crystal  space group  case  theory  remark  result
AlPN2  Amm2, No. 38  -  PBE+D3(BJ)  doubtful  density of states within about 0.4 eV of the Fermi energy 0.203 states/eV per atom
Ti2W2AlC3  P3m1, No. 156  +0.5% biaxial strain parallel to (0001)  r²SCAN  -  density of states within about 0.4 eV of the Fermi energy 0.281 states/eV per atom; strain energy 0.902 meV atom⁻¹; ⟨σ∥⟩ (tension positive) 2.479 GPa
VMoB4  P-6m2, No. 187  -  PBEsol  -  density of states within about 0.4 eV of the Fermi energy 0.311 states/eV per atom
V3WO8  P2/m, No. 10  -  PBEsol  -  density of states within about 0.4 eV of the Fermi energy 0.480 states/eV per atom; spin polarization near the Fermi level 64.09 %
ScTaPt2Ga2  Pmc21, No. 26  -  LDA  -  density of states within about 0.4 eV of the Fermi energy 0.638 states/eV per atom
La4Mn3FeSi4  Pmm2, No. 25  -3% biaxial strain parallel to (001)  WC  -  density of states within about 0.4 eV of the Fermi energy 0.798 states/eV per atom; spin polarization near the Fermi level -33.01 %; largest single-site spin moment (m_max) 1.933 μ_B
Ta2NbWO8  Imm2, No. 44  -  r²SCAN  -  density of states within about 0.4 eV of the Fermi energy 0.369 states/eV per atom
WGeSi  Ibam, No. 72  uniaxial strain ∥ [010]: +2.4%, transverse dimensions constant  r²SCAN  -  density of states within about 0.4 eV of the Fermi energy 0.156 states/eV per atom; strain energy 10.58 meV atom⁻¹; tension-positive uniaxial stress 9.774 GPa
AlBSb2  C2/m, No. 12  -  rev-vdW-DF2  -  density of states within about 0.4 eV of the Fermi energy 0.183 states/eV per atom
WCu5  P6322, No. 182  -  PBEsol  doubtful: the average over energy may be far from the value at the Fermi level itself, and can even change the other way  density of states within about 0.4 eV of the Fermi energy 0.661 states/eV per atom
TiCrN2  P4/mmm, No. 123  -  PBEsol  -  density of states within about 0.4 eV of the Fermi energy 0.474 states/eV per atom; spin polarization near the Fermi level 17.27 %; largest single-site spin moment (m_max) 2.032 μ_B
TiCo2PdSi8  P4/mmm, No. 123  -  r²SCAN  -  density of states within about 0.4 eV of the Fermi energy 0.283 states/eV per atom